Simulation summary

## monoclinic HfO2 in P21/c, Nb on Hf's site next to a vacancy of O, charge +2, spin 1/2, on the O site with 3 Hf at a mean 2.08 Å, about C1 symmetry, nucleus: Nb with 6 O at 1.92 to 2.24 Å, part of the defect and with the most spin
PBEsol on HSE06 geometries results
remark: not checked against measurements
⁹³Nb quadrupolar coupling constant (CQ): 78.2 MHz